Calculated properties

crystal, case, method, remark, ⟨d⟩ of the stretching bonds [angstrom]
α-cristobalite SiO2(101) with 4.9 single silanols per nm², "band of the B-O stretch of O bonded to B and Si (mixed with the B-O stretch of O bonded to B and Hf; one mode per cell) at the reacting site after the step B-O-H* + HfCl4 → B-O-HfCl3* + HCl (earlier: BCl3 binds at O-H and loses Cl as HCl, then H2O replaces the grafted group's Cl with OH, releasing HCl (twice)), 1.6 nm² cell", rev-vdW-DF2, the product may have lower forms, 1.356